1. Li$_{10}$Tl$_5$Bi$_3$Sb$_2$ (space group R$\bar{3}$m): GGA-PBE density 7.19 g/cm³, energy above competing phases 18 meV/atom, cohesive energy 2.35 eV/atom, states at Fermi level 0.003 per eV per atom
2. ScCoSi$_2$ (space group Pnma): GGA-PBE density 4.73 g/cm³, energy above competing phases 19 meV/atom, cohesive energy 5.30 eV/atom, states at Fermi level 0.22 per eV per atom
3. K$_2$SbAs$_3$Te$_2$ (space group P$\bar{1}$): r²SCAN+rVV10 density 4.30 g/cm³, energy above competing phases 26 meV/atom, cohesive energy 2.87 eV/atom
4. BaY$_2$NiO$_5$ (space group Immm): r²SCAN+U density 6.11 g/cm³, energy above competing phases 9 meV/atom
5. Ge$_4$Te$_2$SeS (space group R3m): GGA-PBE density 5.40 g/cm³, energy above competing phases 33 meV/atom, cohesive energy 3.32 eV/atom
6. BaMnNiP$_2$ (space group P4/nmm): r²SCAN density 5.24 g/cm³, energy above competing phases 8 meV/atom, cohesive energy 4.30 eV/atom, states at Fermi level 0.40 per eV per atom
7. Fe$_2$Co$_2$N (space group P4/mmm): r²SCAN density 7.65 g/cm³, energy above competing phases 169 meV/atom, cohesive energy 4.72 eV/atom, states at Fermi level 0.60 per eV per atom
8. Br2CdI2Pb (space group C2/m): r²SCAN+rVV10 density 5.68 g/cm³, energy above competing phases 30 meV/atom, cohesive energy 2.58 eV/atom
9. K$_5$Ti$_3$O$_8$ (space group P$\bar{1}$): r²SCAN+U density 2.26 g/cm³, energy above competing phases 109 meV/atom
10. EuNi$_5$H$_4$ (space group Cmmm): r²SCAN density 8.01 g/cm³, energy above competing phases 121 meV/atom, cohesive energy 3.64 eV/atom, states at Fermi level 0.69 per eV per atom
11. Mn$_4$NCl$_5$ (space group C2): r²SCAN+U density 3.35 g/cm³
12. ZnHf(BO$_3$)$_2$ (space group R$\bar{3}$): GGA-PBE density 5.90 g/cm³, energy above competing phases 40 meV/atom, cohesive energy 6.38 eV/atom
13. FeSb$_2$ (space group I4/mcm): r²SCAN density 8.08 g/cm³, energy above competing phases 247 meV/atom, cohesive energy 3.00 eV/atom, states at Fermi level 0.44 per eV per atom; vs experimental value: FeSb2 (loellingite, Pnnm): density 8.154 g/cm³ (298 K)
14. YCu2 (space group Fmmm), no spin: r²SCAN density 6.67 g/cm³, cohesive energy 4.21 eV/atom, states at Fermi level 0.527 per eV per atom
15. PbMo3Se3 (space group P63/m): r²SCAN density 8.13 g/cm³, energy above competing phases 93 meV/atom, cohesive energy 4.32 eV/atom
16. LuWO2 (space group Fm-3m): r²SCAN density 14.13 g/cm³, energy above competing phases 1845 meV/atom, cohesive energy 5.50 eV/atom, states at Fermi level 0.35 per eV per atom